Computed values

Calculations on a free-standing Hf0.5Zr0.5O2 slab (parent phase: polar orthorhombic Pca21, orientation: (110), cation layers: 12) (bare faces, alternately stacked Hf and Zr planes, polar direction parallel to c) with r²SCAN+rVV10 (remark: not checked against measurements) yield a surface stress along the cell's 5.06 Å edge (positive if tensile) of -2.56 N/m, a surface stress perpendicular to the cell's 5.06 Å edge (positive if tensile) of 0.77 N/m and a magnitude of the shear surface stress along the cell's 5.06 Å edge of 0.02 N/m.